Simulation summary

crystal, system, theory, remark, result
"slab model of the antipolar orthorhombic Pbca Hf₀.₅Zr₀.₅O₂ (100) surface (free-standing, 6 cation layers)", "bare slab biaxially strained by +3%, Hf and Zr on alternating cation planes, indices based on a 10.0 × 5.2 × 5.1 Å unit cell", one-shot HSE06 on r2SCAN+rVV10 orbitals and geometries, not checked against measurements; the k-mesh can miss a band edge, electron affinity measured from the bulk E_C to the mean of the two surface vacuum levels 3.17 eV
"free-standing (010)-oriented film of polar orthorhombic HfO₂ (Pmn21, 6 cation layers thick)", "clean slab, indexed to a 3.4 × 5.1 × 3.8 Å bulk cell", one-shot HSE06 on r2SCAN+rVV10 orbitals and geometries, not checked against measurements; the k-mesh can miss a band edge, electron affinity measured from the bulk E_C to the mean of the two surface vacuum levels 3.17 eV
"free-standing TiO₂(110) thin film (rutile, P42/mnm, 4 cation layers)", "2×1 supercell, 4 HF adsorbed on each surface per 38 Å² cell", one-shot HSE06 on r2SCAN+rVV10 orbitals and geometries, not checked against measurements; some molecules are loosely bound and turn easily; sensitive to the arrangement of H; one-shot gaps come out too wide in this compound; the k-mesh can miss a band edge, electron affinity averaged over both surfaces 5.13 eV; computed energy gap (counting any surface states) 3.95 eV
6-cation-layer free-standing (100) slab of C2/m θ-Al₂O₃, "11.8 × 2.9 × 5.6 Å cell setting, -2% equibiaxial strain, adsorbate-free", one-shot HSE06 on r2SCAN+rVV10 orbitals and geometries, not checked against measurements; the k-mesh can miss a band edge, electron affinity measured from the bulk E_C to the mean of the two surface vacuum levels 1.18 eV
isolated slab with 2 metal-atom layers built from bulk P21/c ZrO₂ in the (111) orientation, "O → 2 F substitution, 4 per 49 Å² on each side", r2SCAN+rVV10, not checked against measurements; the k-mesh can miss a band edge, electron affinity measured from the bulk E_C to the mean of the two surface vacuum levels 5.87 eV
"unsupported w-GaN(101̄0) film (P6_3mc, 6 cation layers)", "2×1 supercell, 3 HF adsorbed on each surface per 33 Å² cell", r2SCAN+rVV10, not checked against measurements; some molecules are loosely bound and turn easily; sensitive to the arrangement of H; the k-mesh can miss a band edge, electron affinity measured from the bulk E_C to the mean of the two surface vacuum levels 5.88 eV
"free-standing GeO₂(101) thin film (rutile, P42/mnm, 3 cation layers)", before adsorption, r2SCAN+rVV10, not checked against measurements; it may have no barrier to the lower form; only metastable; the k-mesh can miss a band edge, electron affinity measured from the bulk E_C to the mean of the two surface vacuum levels 5.08 eV
"a free-standing (11-20) film of 2 cation layers cut from α (corundum, R-3c) Ga2O3", "indexed on a 5.0 × 5.0 × 13.4 Å cell, bare", r2SCAN+rVV10, not checked against measurements; it may have no barrier to the lower form; only metastable; the k-mesh can miss a band edge, electron affinity measured from the bulk E_C to the mean of the two surface vacuum levels 4.84 eV
free-standing (110) film of 5 cation layers cut from zinc blende (F-43m) ZnO, "clean slab, indexed to a 4.5 × 4.5 × 4.5 Å bulk cell", HSE06 on r2SCAN+rVV10 geometries, not checked against measurements; the k-mesh can miss a band edge, electron affinity measured from the bulk E_C to the mean of the two surface vacuum levels 4.67 eV
"free-standing SnO₂(100) thin film (rutile, P42/mnm, 3 cation layers)", before adsorption, one-shot HSE06 on r2SCAN+rVV10 orbitals and geometries, not checked against measurements; a one-shot gap may be too wide; the k-mesh can miss a band edge, electron affinity measured from the bulk E_C to the mean of the two surface vacuum levels 6.28 eV
"unsupported w-AlN(112̄0) film (P6_3mc, 12 cation layers)", before adsorption, one-shot HSE06 on r2SCAN+rVV10 orbitals and geometries, not checked against measurements; the k-mesh can miss a band edge, electron affinity measured from the bulk E_C to the mean of the two surface vacuum levels 1.19 eV